gas-phase reaction WF6 + Si(NH2)4 → W(NH2)F5 + SiF(NH2)3, second reactant: a molecular model of an amino group; surface modeled: silicon nitride | ωB97X-D3(BJ) | W–F interatomic distance for the bond that reacts in the first reactant: 1.84 Å | W-F Mayer BO (reacting bond, reactant 1): 1.09 | atomic charge of W in the first reactant from Hirshfeld population analysis: 0.99 e | R_Si–N (reacting bond in reactant 2): 1.72 Å | Si-N Mayer BO (reacting bond, reactant 2): 1.18 | Hirshfeld charge on Si in the second reactant: 0.46 e